Compound; Symmetry; Method; Result
tetragonal Pd4FeW; P4/mmm, no. 123; DFT (r2SCAN); "⟨V_Bader⟩(W) 14.1 Å^3; ⟨V_Bader⟩(Fe) 10.7 Å^3; ⟨V_Bader⟩(Pd) 15.7 Å^3"
triclinic Ca2CuTe4O10F2; P-1, no. 2; r2SCAN+U; "⟨V_Bader⟩(Ca) 11.9 Å^3; ⟨V_Bader⟩(Cu) 12.4 Å^3; ⟨V_Bader⟩(Te) 21.4 Å^3; ⟨V_Bader⟩(O) 15.2 Å^3; ⟨V_Bader⟩(F) 18.3 Å^3"
monoclinic Al3Ag2Y2; C2/m, no. 12; DFT (r2SCAN); "⟨V_Bader⟩(Y) 16.9 Å^3; ⟨V_Bader⟩(Ag) 27.8 Å^3; ⟨V_Bader⟩(Al) 18.0 Å^3"
tetragonal Pd6MnZr; P4/mmm, no. 123; DFT (r2SCAN); "⟨V_Bader⟩(Zr) 12.3 Å^3; ⟨V_Bader⟩(Mn) 11.3 Å^3; ⟨V_Bader⟩(Pd) 16.7 Å^3"
Pd4SnSb12; Im-3; r2SCAN+rVV10; "⟨V_Bader⟩(Pd) 19.5 Å^3; ⟨V_Bader⟩(Sn) 28.6 Å^3; ⟨V_Bader⟩(Sb) 26.7 Å^3"
Ba4NTe; C2/c; r2SCAN+rVV10; "⟨V_Bader⟩(Ba) 49.1 Å^3; ⟨V_Bader⟩(N) 23.0 Å^3; ⟨V_Bader⟩(Te) 55.0 Å^3"
cubic perovskite VBaO3; -; r2SCAN+U; "⟨V_Bader⟩(Ba) 19.5 Å^3; ⟨V_Bader⟩(V) 7.0 Å^3; ⟨V_Bader⟩(O) 11.5 Å^3"
monoclinic Sn6In2Ca; C2/m, no. 12; DFT (r2SCAN); "⟨V_Bader⟩(Ca) 15.3 Å^3; ⟨V_Bader⟩(In) 27.2 Å^3; ⟨V_Bader⟩(Sn) 29.5 Å^3"